DFT results

At the HSE06 level, the point defect V(Ru)^0 (site 1 of 2) in tetragonal Ru2Ni3CuAl6 (space group P4mm, tetragonal) (48-atom cell, from the pure elements) (remark: doubtful: it includes the strain energy of another functional's geometry) shows a formation energy E_f of 1.81 eV.
According to r2SCAN, the point defect Zr(Sb)^0 (5-fold site) in orthorhombic ZrInSb2 (space group Amm2, orthorhombic) (24-atom cell, from the pure elements) has a formation energy E_f of 1.89 eV.